Formula & System & Method & out-of-plane distance between the outermost atoms [Å] & Mean outward NN displacement Δr around the defect [Å] & Maximum host-atom displacement [Å] \\
\hline
SiTe2 & neutral Te vacancy (site 2 of 2) in a sheet, 24-atom cell & hybrid DFT (HSE06) & 4.282 & -0.018 & 0.678 \\